Simulation summary

Q: What does r2SCAN give for an ultrathin sheet of Pd1 Pt1 S2 Se1 Te1 (remark: doubtful)?
A: The electron affinity is 3.8 eV.

Task: estimate the GFN1-xTB (tight binding) result for Nb1 S4 Ti1 (Pmn2₁) (remark: doubtful: it relaxed to a cell whose proportions differ from the given one's by over 8%).
Answer: V/N 17 Å3/atom

Q: What does r2SCAN give for the (11-20) face of Pb4 S2 Se1 Te1 (R3m) (6.6 Å thick film) (remark: doubtful: it includes the strain energy of another functional's geometry)?
A: The surface energy is 0.4 J/m^2.

Task: estimate the PET-OMat-S (machine-learned potential) result for the (110) face of CaF2-type cobalt disilicide (11.4 Å thick film).
Answer: surface energy 1.6 J/m^2

Q: What does LDA give for a neutral Nb vacancy (VNb) in β-diniobium nitride (27-atom cell, N-rich growth conditions) (remark: doubtful: it includes the strain energy of another functional's geometry)?
A: The formation energy E_f is 1.4 eV.

Q: What does PBEsol give for Cl5 Cs2 I1 Pb1 Sn1 (Pmmm)?
A: The electron effective mass m* is 0.25 m₀.

Q: What does r2SCAN+D3(BJ) give for Sb substituting for Sn in SnC7 (P-43m) (1 in 4)?
A: The energy of substitution is 1.2 eV.

Task: estimate the HSE06@PBE result for an ultrathin sheet of Pt2 S7 Se1 Sn2 (Cm) (layer number N = 1).
Answer: theoretical band-gap energy 2.4 eV

Task: estimate the PBE result for an ultrathin sheet of Hf1 S2 Se1 Ta1 Te1 (remark: doubtful).
Answer: DOS near EF (about ±0.4 eV) 0.393 states/eV per atom

Task: estimate the PBE result for Ba2 S1 Se3 (P1).
Answer: incompressibility 31 GPa

Q: What does PBE+D3(BJ) give for an ultrathin sheet of ZrS₂ (zirconium disulfide) (P6₃/mmc) (2-layer stack)?
A: The mean nearest-neighbor separation is 2.575 angstrom, the separation of the outermost nuclei along the surface normal is 9.183 angstrom and the average interlayer spacing is 6.037 angstrom.

Task: estimate the LDA result for the (10-10) face of hexagonal sodium bismuthide (P6₃/mmc) (4.7 Å thick film) (remark: doubtful: it includes the strain energy of another functional's geometry).
Answer: surface energy 0.5 J/m^2

Task: estimate the PBEsol result for Ge1 O8 Si2 Sn1 (Pm).
Answer: hole effective mass (harmonic mean over directions) 1.371 m₀, modulus of rigidity (Hill average) 142.8 GPa, modulus of elasticity (Hill average) 358.9 GPa, ω_max(Γ) of the simulation cell 874.8 cm⁻¹, energy relative to the composition-weighted average of SnSiO₄ and GeSiO₄ in their Pmn21 forms 16.33 meV/atom and Poisson's ratio from the Hill-averaged bulk and shear moduli 0.257

Q: What does PBEsol give for the (100) surface of Sr2CN2Cl2 (C2/m) (14.3 Å film)?
A: The VBM depth below vacuum is 4.7 eV.

Q: What does rev-vdW-DF2 give for C4 Nb1 Si3 (R3m) (remark: doubtful: the average over energy may be far from the value at the Fermi level itself, and can even change the other way)?
A: The DOS near EF (about ±0.4 eV) is 0.289 states/eV per atom.

In experiments on In (I4/mmm), the mean surface energy is 0.6 J/m².
Q: What does PBE give for the (001) face of In (indium) (Im-3m) (7.6 Å thick film)?
A: The surface energy is 0.3 J/m^2.

Task: estimate the MACE-MPA-0 (machine-learned potential) result for Cd2 Hf1 O4 (Pbam).
Answer: formation energy per atom -2.2 eV atom⁻¹

Task: estimate the PBE result for the (11-20) face of Li₂HfF₆ (lithium hexafluorohafnate) (P-31m) (5.0 Å thick film).
Answer: surface energy 0.4 J/m^2

In experiments on MoO2 (P21/c), the work function is 5.9 eV (photoemission spectroscopy).
Q: What does r2SCAN give for the (001) face of rutile molybdenum dioxide (P4₂/mnm) (4.0 Å thick film)?
A: The work function φ is 3.2 eV.

Q: What does RPBE give for the (001) face of simple cubic germanium (Pm-3m) (8.1 Å thick film)?
A: The DOS near EF (about ±0.2 eV) is 0.626 states/eV per atom.

Q: What does PBE give for an O-for-Cl substitution (OCl) in Ba2 Cl1 P1 (R-3m) (doped with 25% oxygen)?
A: The total spin magnetic moment of the cell is 1 μ_B and the maximum site-projected spin moment is 0.215 μ_B.

Q: What does r2SCAN+rVV10 give for a Sb-for-S substitution (SbS) (3-fold site) in Bi₂S₃ (bismuth sulfide) (R-3m) (doped with 4.76% antimony)?
A: The total spin magnetic moment of the cell is 0.992 μ_B and the maximum site-projected spin moment is 0.156 μ_B.

Task: estimate the PBE+D3(BJ) result for a sheet of In6Te2Se3S (Cm) (1 layer).
Answer: theoretical Eg (direct) 1.589 eV

Q: What does PBE give for an ultrathin sheet of Pt1 S8 Sn2 Zr1?
A: The theoretical band-gap energy is 1.1 eV.

Task: estimate the PET-OMAD-S (machine-learned potential) result for W3Ti5Si6Ge2 (Pmm2).
Answer: modulus of rigidity (Hill average) 62.74 GPa, modulus of elasticity (Hill average) 167.1 GPa and Poisson's ratio from the Hill-averaged bulk and shear moduli 0.331

Q: What does PET-OMat-S (machine-learned potential) give for the (111) face of CaF2-type nickel disilicide (12.6 Å thick film)?
A: The surface energy is 1.1 J/m^2.

Task: estimate the revPBE+D3 result for the (11-20) surface of CdZnSeTe (R3m) (19.7 Å film).
Answer: electron affinity 4.0 eV

Task: estimate the RPBE result for Be2 Cd2 S3 Te1 (P3m1).
Answer: theoretical occupied-unoccupied gap 0.000 eV

Task: estimate the PBE+D2 result for the (111) face of bcc potassium (12.2 Å thick film).
Answer: DOS near EF (about ±0.2 eV) 0.767 states/eV per atom

Q: What does HSE06@PBE give for a neutral O vacancy (VO) (4-fold site) in Al3 O6 Y1 (R3) (calculated in a cell of 40 atoms)?
A: The theoretical largest Eg near the Fermi energy is 3.564 eV and the theoretical occupied-unoccupied gap is 3.470 eV.

Q: What does LDA give for the (11-20) face of Ge1 Si1 (R-3m) (7.9 Å thick hydrogen-passivated film)?
A: The theoretical Eg (direct) is 1.083 eV.

Q: What does r2SCAN give for a (010) film of TaWSi4 (about 8 Å thick ({001} on the underlying tetragonal axes))?
A: The work function φ is 4.3 eV.